DFT results

| compound | space group | system | functional | remark | result |
|---|---|---|---|---|---|
| ordered TaAs₀.₅P₀.₅ | Pmc2₁, orthorhombic | - | PET-OMAD-S (machine-learned potential) | - | heat of formation -0.70 eV atom⁻¹ |
| potassium calcium antimonide KCaSb | P6₃/mmc, hexagonal | - | mBEEF | - | heat of formation -0.81 eV atom⁻¹ |
| ordered In₀.₂Ga₀.₈As₀.₈Sb₀.₂ | R3m, rhombohedral | - | HSE06 | doubtful: it includes the strain energy of another functional's geometry | heat of formation -0.34 eV atom⁻¹ |
| Cr-Au compound CrAu₃ | Pm3̄m, cubic | - | PET-OMat-S (machine-learned potential) | not the ground state | isotropic shear modulus μ (Hill approximation) 22.30 GPa; Young's modulus E in the Hill approximation 62.92 GPa; frequency of the highest optical mode at Γ in the computed cell 176.7 cm⁻¹; polycrystalline Poisson's ratio ν (Hill average) 0.411; polycrystalline longitudinal sound velocity 3.098 km s⁻¹; speed of sound (shear waves, polycrystal) 1.205 km s⁻¹ |
| BiO₃Sb | Pna2₁, orthorhombic | +1.5% uniaxial strain along [100] | HSE06 | - | theoretical direct gap Eg,dir 3.396 eV |
| GeSi₄Sn | P3m1, trigonal | +0.8% uniaxial strain along [0001] | PBEsol | - | theoretical VBM–CBM gap 0.00 eV |
| lead tin oxide PbSn₄O₉ | C2, monoclinic | - | r2SCAN | - | theoretical VBM–CBM gap 2.75 eV |
| K2PtS2 | Immm | - | HSE06 | - | heat of formation -1.09 eV atom⁻¹ |
| AsBrTe | P6₃mc, hexagonal | - | r2SCAN+D3(BJ) | - | theoretical VBM–CBM gap 1.13 eV |
| ordered W₀.₅Mo₀.₅Se₁.₅Te₀.₅ | P3m1, trigonal | - | r2SCAN+D3(BJ) | - | lattice parameter along the a axis 3.352 Å; unit cell dimension c 26.68 Å; volumetric mass density 8.240 g/cm³; mean nearest-neighbor separation 2.576 Å |
| K2ThI5Br | Cm | - | HSE06+D3(BJ) | doubtful: the cell and its end members may not have kept one structure | mixing enthalpy with respect to P3̄1m K₂ThI₆ and P3̄1m K₂ThBr₆ 0.947 meV/atom |
| Mg-Rh-Al compound MgRhAl | P6̄2m, hexagonal | - | HSE06 | - | theoretical VBM–CBM gap 0.00 eV |